{"compound": "monoclinic lithium thallium chromium fluoride (Li2TlCrF6)", "space_group": "C2/c, #15", "method": "r²SCAN+U shifted to the HSE06 gap", "energy at which direct absorption first reaches 1 per micrometre [eV]": 5.24, "theoretical absorption threshold measured from the band-gap energy [eV]": 0.03, "energy at which direct absorption first reaches 10 per micrometre [eV]": 6.38, "direct contribution to the absorption coefficient at 589 nm [per μm]": 0.00, "maximum theoretical PV efficiency for a 0.5-micrometer-thick absorber (direct absorption only) [%]": 0.0}
{"compound": "rhombohedral Sr6ScGaB6O18", "space_group": "R-3, #148", "method": "r²SCAN shifted to the HSE06 gap", "energy at which direct absorption first reaches 1 per micrometre [eV]": 6.84, "theoretical absorption threshold measured from the band-gap energy [eV]": 0.11, "energy at which direct absorption first reaches 10 per micrometre [eV]": 7.02, "direct contribution to the absorption coefficient at 589 nm [per μm]": 0.00, "maximum theoretical PV efficiency for a 0.5-micrometer-thick absorber (direct absorption only) [%]": 0.0}
{"compound": "trigonal potassium tin molybdenum fluoride (KSnMoF6)", "space_group": "P3, #143", "method": "r²SCAN+U shifted to the HSE06 gap", "energy at which direct absorption first reaches 1 per micrometre [eV]": 4.16, "theoretical absorption threshold measured from the band-gap energy [eV]": 0.08, "energy at which direct absorption first reaches 10 per micrometre [eV]": 4.82, "direct contribution to the absorption coefficient at 589 nm [per μm]": 0.00, "maximum theoretical PV efficiency for a 0.5-micrometer-thick absorber (direct absorption only) [%]": 0.0}
{"compound": "Ca4CdO5", "space_group": "I4/m", "method": "r²SCAN shifted to the HSE06 gap", "energy at which direct absorption first reaches 1 per micrometre [eV]": 4.58, "theoretical absorption threshold measured from the band-gap energy [eV]": 0.43, "energy at which direct absorption first reaches 10 per micrometre [eV]": 5.24, "direct contribution to the absorption coefficient at 589 nm [per μm]": 0.00, "maximum theoretical PV efficiency for a 0.5-micrometer-thick absorber (direct absorption only) [%]": 0.0}
{"compound": "Ca2MoO4F", "space_group": "C2/m", "method": "r²SCAN+U shifted to the HSE06 gap", "energy at which direct absorption first reaches 1 per micrometre [eV]": 3.13, "theoretical absorption threshold measured from the band-gap energy [eV]": 0.38, "energy at which direct absorption first reaches 10 per micrometre [eV]": 3.44, "direct contribution to the absorption coefficient at 589 nm [per μm]": 0.00, "maximum theoretical PV efficiency for a 0.5-micrometer-thick absorber (direct absorption only) [%]": 3.7}
{"compound": "triclinic C16H14N2O3", "space_group": "P-1, #2", "method": "r²SCAN+rVV10 shifted to the HSE06 gap", "energy at which direct absorption first reaches 1 per micrometre [eV]": 3.64, "theoretical absorption threshold measured from the band-gap energy [eV]": 0.00, "energy at which direct absorption first reaches 10 per micrometre [eV]": 3.83, "direct contribution to the absorption coefficient at 589 nm [per μm]": 0.00, "maximum theoretical PV efficiency for a 0.5-micrometer-thick absorber (direct absorption only) [%]": 0.7}
{"compound": "Cd2Ge7O16", "space_group": "P-4b2", "method": "r²SCAN shifted to the HSE06 gap", "energy at which direct absorption first reaches 1 per micrometre [eV]": 4.42, "theoretical absorption threshold measured from the band-gap energy [eV]": 0.12, "energy at which direct absorption first reaches 10 per micrometre [eV]": 5.63, "direct contribution to the absorption coefficient at 589 nm [per μm]": 0.00, "maximum theoretical PV efficiency for a 0.5-micrometer-thick absorber (direct absorption only) [%]": 0.0}
{"compound": "Mg3ZnO4", "space_group": "Pmmm", "method": "r²SCAN shifted to the HSE06 gap", "energy at which direct absorption first reaches 1 per micrometre [eV]": 5.69, "theoretical absorption threshold measured from the band-gap energy [eV]": 0.80, "energy at which direct absorption first reaches 10 per micrometre [eV]": 6.15, "direct contribution to the absorption coefficient at 589 nm [per μm]": 0.00, "maximum theoretical PV efficiency for a 0.5-micrometer-thick absorber (direct absorption only) [%]": 0.0}